Simulation summary

r²SCAN run on Y3ScAl2N6 (C2/m) finished: direction-averaged hole mass m_h (harmonic mean) = 0.479 mₑ, shear modulus (VRH average) = 103.5 GPa, Young's modulus E in the Hill approximation = 257.0 GPa, excess enthalpy over a mechanical mixture of C2/m Sc2AlN3 and C2/m Y2AlN3 = 40.40 meV/atom, ν (Hill average) = 0.242, aggregate compressional wave velocity V_P = 7.769 km s⁻¹
PBEsol run on delta-phase Y4Zr3O12 finished: direction-averaged hole mass m_h (harmonic mean) = 1.049 mₑ
r2SCAN+D3(BJ) run on orthorhombic O4 Se1 Te1 (Pmc21, no. 26) finished: direction-averaged hole mass m_h (harmonic mean) = 2.497 mₑ, optical transition energy (median) = 6.926 eV
LDA run on triclinic Cd4 Mg3 O8 Zn1 (P1, no. 1) finished: direction-averaged hole mass m_h (harmonic mean) = 0.524 mₑ
PBEsol run on monoclinic H1 K3 O8 Se2 (C2/m, no. 12) (remark: doubtful) finished: direction-averaged hole mass m_h (harmonic mean) = 3.441 mₑ
LDA run on monoclinic Ba3 O8 Sn2 Sr1 (Cm, no. 8) (remark: doubtful) finished: direction-averaged hole mass m_h (harmonic mean) = 2.124 mₑ
LDA run on rhombohedral Cl6 Mn1 Sn1 Tl2 (R-3, no. 148) (remark: not the ground state) finished: direction-averaged hole mass m_h (harmonic mean) = 0.480 mₑ, maximum local spin moment = 4.670 μ_B
PBEsol run on rhombohedral F1 H1 K2 (R-3m, no. 166) finished: direction-averaged hole mass m_h (harmonic mean) = 4.054 mₑ, shear modulus (VRH average) = 14.32 GPa, Young's modulus E in the Hill approximation = 35.39 GPa, elastic stiffness c11 = 40.90 GPa, elastic stiffness c12 = 11.98 GPa
WC run on rhombohedral B6 P1 (R-3m, no. 166) finished: direction-averaged hole mass m_h (harmonic mean) = 0.717 mₑ
r²SCAN run on TaGaOCl4 (C2), sheet, 2 layers finished: direction-averaged hole mass m_h (harmonic mean) = 0.665 mₑ
r²SCAN run on BaSr3Zn3F14 (P31m) (remark: doubtful) finished: direction-averaged hole mass m_h (harmonic mean) = 6.884 mₑ
WC run on KIBr (C2/m) (remark: doubtful) finished: direction-averaged hole mass m_h (harmonic mean) = 1.626 mₑ
PBEsol run on monoclinic As4 Be1 Ge2 Zn1 (C2, no. 5) finished: direction-averaged hole mass m_h (harmonic mean) = 0.134 mₑ
r²SCAN run on tetragonal Ag1 Ga2 Na1 Se4 (I-4, no. 82) finished: direction-averaged hole mass m_h (harmonic mean) = 0.449 mₑ, shear modulus (VRH average) = 12.41 GPa, Young's modulus E in the Hill approximation = 34.11 GPa, maximum zone-centre vibrational frequency of the computational cell = 256.1 cm^-1, ν (Hill average) = 0.375, aggregate compressional wave velocity V_P = 3.625 km s⁻¹
r2SCAN+D3(BJ) run on trigonal Cs1 K1 Na1 P1 (P-3m1, no. 164) (remark: doubtful) finished: direction-averaged hole mass m_h (harmonic mean) = 1.306 mₑ
r²SCAN run on monoclinic As3 K3 Mg1 O12 Zn2 (C2, no. 5) (remark: doubtful) finished: direction-averaged hole mass m_h (harmonic mean) = 6.439 mₑ